First-principles data

r²SCAN molecular dynamics gives the recoil ejection of TiCl from the surface of TiN (100) (bare starting surface, added chlorine coverage 2.8 nm⁻²) (kick along the outward normal to the group TiCl as a whole, which has 5 Ti-N bonds to the surface and whose Ti lies 2.31 Å below the highest atom, 0.71 nm² cell at 0 K, one trajectory after a recoil of 8.573 eV) a TiCl displacement along the outward normal at t = 13.32 fs of 0.580 angstrom, a TiCl displacement along the outward normal at t = 24.46 fs of 1.02 angstrom, a TiCl displacement along the outward normal at t = 39.51 fs of 1.52 angstrom, a TiCl displacement along the outward normal at t = 59.11 fs of 2.03 angstrom, a TiCl displacement along the outward normal at t = 84.37 fs of 2.52 angstrom and a TiCl displacement along the outward normal at t = 118.05 fs of 3.01 angstrom.